DFT (PBE) predicts that a L10 NiCu(110) slab (P4/mmm, no. 123) (7.0 Å thick layer) (remark: doubtful) has a mean density of states in a window of roughly ±0.2 eV centred on EF of 1.422 states/eV per atom.
vdW-DF-cx predicts that a sheet of ScBiSb2Se2Te4 (remark: doubtful) has an electron affinity of 4.67 eV.
EAM (force field) gives a CoPd3Ni2(100) slab (C2/m, no. 12) (6.4 Å thick layer) a surface formation energy of 1.49 J/m2.
DFT-LDA gives a neutral Si-on-Ge antisite defect (site 3 of 7) in ordered Si0.125Ge0.875 (P3m1, no. 156) (72-site supercell, μ_Si at the Si-rich limit) (remark: doubtful: it includes the strain energy of another functional's geometry) an E_form of 0.08 eV.